Simulation summary

Task: estimate the r2SCAN result for F trapped at a vacancy of V in VN (P-6m2) (remark: not checked against measurements).
Answer: log10 of the vacancies per host atom needed to trap half of the F (100 °C) -32.8, log10 of the vacancies per host atom needed to trap half of the F (400 °C) -18.6 and log10 of the vacancies per host atom needed to trap half of the F (800 °C) -12.1